First-principles data

Q: What does PBEsol on r²SCAN+rVV10 geometries give for a superlattice of alternating (001) layers of anatase TiO2 and SiO2 (1 and 1 cation planes in turn, stress-free, space group I-4m2, the ideal anatase cell's axes a ≤ b) (remark: not checked against measurements)?
A: The mean Born effective charge of Si along a is 3.92 e, the mean Born effective charge of Si along b is 3.92 e, the mean Born effective charge of Si along c is 4.19 e, the mean Born effective charge of Ti along a is 5.58 e, the mean Born effective charge of Ti along b is 5.58 e and the mean Born effective charge of Ti along c is 4.65 e.